First-principles data

orthorhombic lithium gallium diselenide | r²SCAN | rms displacement at 298 K (Se, a) 0.117 Å | rms displacement at 298 K (Se, b) 0.112 Å | rms displacement at 298 K (Se, c) 0.112 Å
Ag₂InGaTe₄ [I4̄, no. 82] | r2SCAN+rVV10 | rms displacement at 298 K (Te, c) 0.135 Å | rms displacement at 298 K (Te, perpendicular to c) 0.129 Å
Na₂Sb₂(C₂O₄)F₆ [C2/c, no. 15] | r²SCAN | rms displacement at 298 K (Na, a) 0.139 Å | rms displacement at 298 K (Na, b) 0.132 Å | rms displacement at 298 K (Na, c) 0.153 Å | rms displacement at 298 K (Sb, a) 0.107 Å | rms displacement at 298 K (Sb, b) 0.127 Å | rms displacement at 298 K (Sb, c) 0.122 Å
Ca2NiTe4O10Cl2 [P-1] | r2SCAN+U | rms displacement at 298 K (Te, a) 0.087 Å | rms displacement at 298 K (Te, b) 0.094 Å | rms displacement at 298 K (Te, c) 0.096 Å | rms displacement at 298 K (Cl, a) 0.131 Å | rms displacement at 298 K (Cl, b) 0.146 Å | rms displacement at 298 K (Cl, c) 0.195 Å
Al₄GeO₈ [C2/m, no. 12] | r²SCAN | rms displacement at 298 K (Al, a) 0.059 Å | rms displacement at 298 K (Al, b) 0.054 Å | rms displacement at 298 K (Al, c) 0.058 Å | rms displacement at 298 K (Ge, a) 0.062 Å | rms displacement at 298 K (Ge, b) 0.049 Å | rms displacement at 298 K (Ge, c) 0.053 Å
ErMn2O5 [Pbam] | r2SCAN+U | rms displacement at 298 K (Er, a) 0.064 Å | rms displacement at 298 K (Er, b) 0.056 Å | rms displacement at 298 K (Er, c) 0.060 Å | rms displacement at 298 K (Mn, a) 0.062 Å | rms displacement at 298 K (Mn, b) 0.054 Å | rms displacement at 298 K (Mn, c) 0.051 Å
SrGa₂Te₂Se₂ [Cccm, no. 66] | r2SCAN+rVV10 | rms displacement at 298 K (Sr, a) 0.146 Å | rms displacement at 298 K (Sr, b) 0.108 Å | rms displacement at 298 K (Sr, c) 0.134 Å | rms displacement at 298 K (Ga, a) 0.092 Å | rms displacement at 298 K (Ga, b) 0.123 Å | rms displacement at 298 K (Ga, c) 0.119 Å
Ag₂CuFeF₇ [C2/c, no. 15] | r2SCAN+U | rms displacement at 298 K (Fe, a) 0.085 Å | rms displacement at 298 K (Fe, b) 0.099 Å | rms displacement at 298 K (Fe, c) 0.081 Å | rms displacement at 298 K (F, a) 0.146 Å | rms displacement at 298 K (F, b) 0.149 Å | rms displacement at 298 K (F, c) 0.139 Å